| crystal | symmetry | system | method | remark | result |
|---|---|---|---|---|---|
| Sr3Mg2Au3Sn | Amm2 | (010) surface, 20.2 Å film | r²SCAN | - | surface energy 0.83 J m⁻² |
| cubic BaZrO₃ | - | Cr substituting for Zr (Cr(Zr)), substituted fraction x = 1/8 | HSE | doubtful: it includes the strain energy of another functional's geometry | energy of substitution 5.96 eV |
| YZr₁₁ | P6/mmm | neutral Zr vacancy (V(Zr)) (next to 11 Zr), Zr-rich limit, 36-atom supercell | r²SCAN | - | formation enthalpy 1.17 eV |
| MnSb2 | Pa-3 | (111) surface, 11.2 Å film | GGA-PBEsol | - | work function 4.55 eV |
| Ti4MoIr3 | I4/mmm | (100) surface, 6.6 Å film | LDA | - | work function 4.30 eV |
| HfCoPt₂ | P4/mmm | Au substituting for Pt (Au(Pt)), x_Au = 12.5% | GGA-PBEsol | - | length of lattice vector a 3.868 Å; lattice parameter c 3.941 Å; ⟨d_NN⟩ (dopant site, 12-fold coordination) 2.769 Å; change in average atomic volume 0.712 % |
| SrAgIn | P6̄2m | (101̄0) slab, film thickness 6.7 Å | vdW-DF-cx | doubtful | density of states N(E) averaged over approximately E_F ± 0.2 eV 0.549 states/eV per atom |
| TaW₃SSe₇ | Cm | neutral Se vacancy (V(Se)) (site 6 of 7), calculated in a cell of 24 atoms | r2SCAN+rVV10 | doubtful: the cells may differ in a second way, such as a distortion that only some of them made, so their differences needn't come from the stated change | largest atomic shift in the host crystal 0.083 Å |
| Cs₂YbBr₃Cl | Immm | - | PET-OMat-S (machine-learned potential) | - | G_H 7.18 GPa; E_VRH 18.50 GPa; maximum zone-centre vibrational frequency of the computational cell 242.6 cm⁻¹; enthalpy of mixing ΔH_mix from the I4/mmm end members Cs₂YbCl₄ and Cs₂YbBr₄ -8.265 meV atom⁻¹; polycrystalline Poisson's ratio ν (Hill average) 0.289; longitudinal wave speed c_L in a polycrystal 2.361 km/s |
| Cs2GeF2Cl4 | I4/mmm | Ga substituting for Ge, 1 in 4 | WC | doubtful | net spin magnetization integrated over the cell 0.004 μ_B; largest atomic spin magnetic moment 0.000 μ_B |
| Tl₂HgSiSe₄ | I4̄2m | (001) slab, film thickness 13.4 Å | LDA | doubtful: it includes the strain energy of another functional's geometry | surface energy 0.76 J m⁻² |
| Pd₈ZnIn₂ | C2/m | (110) slab, film thickness 3.9 Å | r2SCAN+SOC | - | work function 4.59 eV |
| HfMnIr2 | Fm-3m | neutral Mn-on-Ir antisite, 32-atom cell | r²SCAN | - | density of states N(E) averaged over approximately E_F ± 0.4 eV 0.383 states/eV per atom; degree of spin polarisation around E_F 10.99 %; net spin magnetization integrated over the cell 43.6 μ_B; largest atomic spin magnetic moment 4.161 μ_B |
| ZrPd₅In₄ | P4/mmm | - | GGA-PBEsol | - | density of states N(E) averaged over approximately E_F ± 0.2 eV 0.415 states/eV per atom; G_H 32.75 GPa; E_VRH 90.76 GPa; elastic stiffness c11 153.4 GPa; elastic stiffness c12 128.1 GPa; elastic stiffness c13 117.0 GPa |
| Y2PtSi3 | Fmmm | Lu substituting for Y (next to 4 Pt and 8 Si), 1 in 8 | r²SCAN | - | length of lattice vector a 8.077 Å; b lattice parameter 8.211 Å; lattice parameter c 14.02 Å; ⟨d_NN⟩ (dopant site, 12-fold coordination) 3.095 Å; change in average atomic volume -0.635 % |
| Heusler ZrNi₂In | Fm3̄m | - | PET-MAD-S 1.6 (machine-learned potential) | - | V/N 15.4 Å³ per atom |